Simulation summary

With r2SCAN ΔSCF on r2SCAN+rVV10 geometries, we obtain for a W atom (in Cl4W; bonded to 4 Cl, and to 4 Ta of the surface) of the adsorbed product of the step WCl5 → WCl4* + Cl* on pristine Ta(110) (adsorbate coverage of 0.81 per nm²) (remark: its lab check passed, but had no case like this; its calibration, in a metal, may not carry over; the product may have lower forms; less sure for a transition metal in a compound) a W 4f7/2 core-level binding energy (CLBE, Fermi-level reference, aligned to one measured peak) of 31.08 eV.
Calculations on a surface W atom (bonded to H, O and 10 W, and to O of the adsorbate; 1.1 Å below the adsorbate-free surface's top heavy atom) beside the adsorbed product of the step H2O → OH* + H* (H2O dissociates at a bond to H) on W(110), with half a layer of O in threefold hollows (2×1) (coverage 0.88 per nm²) with RPBE ΔSCF on r2SCAN+rVV10 geometries (remark: its lab check passed, but had no case like this; the product may have lower forms) yield a W 4f7/2 core-level binding energy (CLBE, Fermi-level reference, aligned to one measured peak) of 31.73 eV and a tungsten 4f7/2 core-electron binding energy shift (ΔCEBE) from the same level in the substrate of 0.34 eV.